formula; symmetry; case; functional; remark; isotropic hyperfine coupling constant of ¹⁷⁷Hf [MHz]; ¹⁷⁷Hf anisotropic hyperfine parameter b (A∥ = a + 2b) [MHz]
HfO2; Pca21; N on O's site next to Sr on Hf's site, charge 0, spin 1/2, on the O site with 3 Hf at a mean 2.10 Å, about C1 symmetry, nucleus: Hf with 7 O at 1.99 to 2.66 Å and 1 N at 2.17 Å, 2.17 Å from the atom with the most spin; DFT-HSE06; "the electron may be partly the host's own; the isotropic part lacks core polarization"; -15.8; 0.94